According to r2SCAN+rVV10, free-standing monolayer h-BN with one H-functionalized pore (six-atom ring vacancy, one H at each of the 6 rim sites) and a single CO molecule on the sheet (in its physisorption well on the way in) has a shortest contact distance d$_{min}$ from C in the molecule to H in the sheet of 3.06 Å, a O-C bond length in the molecule of 1.136 Å, a greatest distance by which a membrane atom is displaced of 0.22 Å and a total magnetization of 0.00 μB.